Simulation summary

When amorphous As0.37Te0.29Se0.34 is calculated with r²SCAN+rVV10 (remark: a learned potential made the glass), the isochoric specific heat capacity from harmonic phonons at 100 K is 0.203 J g⁻¹ K⁻¹, the isochoric specific heat capacity from harmonic phonons at 150 K is 0.235 J g⁻¹ K⁻¹, the isochoric specific heat capacity from harmonic phonons at 200 K is 0.249 J g⁻¹ K⁻¹, the isochoric specific heat capacity from harmonic phonons at 250 K is 0.257 J g⁻¹ K⁻¹, the isochoric specific heat capacity from harmonic phonons at 300 K is 0.262 J g⁻¹ K⁻¹ and the isochoric specific heat capacity from harmonic phonons at 400 K is 0.266 J g⁻¹ K⁻¹.
When amorphous Hf0.59Al0.36Zr0.05O1.82 is calculated with r²SCAN+rVV10 (remark: a learned potential made the glass), the average Born effective charge of Al is 3.03 e, the average Born effective charge of Hf is 4.81 e, the average Born effective charge of O is -2.28 e and the average Born effective charge of Zr is 4.84 e.
We ran r²SCAN+rVV10 on amorphous In0.11Sb0.12Te0.77 (remark: a learned potential made the glass; this method failed its lab check; its conductivities tend to be low) and found that its AF thermal conductivity at 100 K is 0.138 W/m·K, its AF thermal conductivity at 150 K is 0.143 W/m·K, its AF thermal conductivity at 200 K is 0.145 W/m·K, its AF thermal conductivity at 250 K is 0.146 W/m·K, its AF thermal conductivity at 400 K is 0.147 W/m·K and its AF thermal conductivity at 500 K is 0.147 W/m·K.
When amorphous Si0.49Ta0.45Al0.06O2.19 is calculated with a learned potential, the dens. is 4.364 g/cc, the atom density is 63.645 atoms/nm³ and the coordination number averaged over all cations is 4.547.